DFT results

According to r2SCAN+D4, β-silver tetraiodocadmate (I-42m, no. 121) has a computed smallest valence-to-conduction band gap at the same k-point of 2.240 eV.
At the r2SCAN+D3(BJ) level, Al2Ga2TeSSe4 (Pm) shows an effective mass of electrons of 0.18 mₑ.
According to SG4, SnSi3 (P-4m2, no. 115) has a computed electronic band gap of 0.00 eV.
At the SOGGA11 level, hexagonal gallium(III) nitride (uniaxial strain ε = -2.4% along [1-100]) shows a computed smallest valence-to-conduction band gap at the same k-point of 2.005 eV. As measured, unstrained GaN (P63mc) has a band gap of 3.39 eV (bulk).
According to r²SCAN, Rb2KInBr4 (P2/m, no. 10) has a ρ_calc of 3.438 g/cm^3, a mean nearest-neighbor separation of 3.358 Å, a lattice constant a of 8.276 Å, a unit cell dimension b of 4.794 Å, a cell parameter along the c axis of 8.319 Å and a conventional unit cell angle β of 109.4 deg.
According to GW (G0W0 from r2SCAN), ScGeTe3 (P-31m) (on the lattice of ScSiTe3) has a computed smallest valence-to-conduction band gap at the same k-point of 1.701 eV.
At the r²SCAN level, HfZr3Ti2N6 (P-3m1, no. 164) shows a lattice constant a of 3.163 Å, a cell parameter along the c axis of 15.44 Å, a ρ_calc of 7.847 g/cm^3 and a mean nearest-neighbor separation of 2.209 Å.
At the HSE06+BSE level, SnC2N4 (Pn-3m, no. 224) shows an electron–hole binding energy of the lowest direct excitonic state of 1.702 eV, an energy of the first bright exciton of 4.037 eV and a RI at 589 nm (incl. excitons) of 1.611.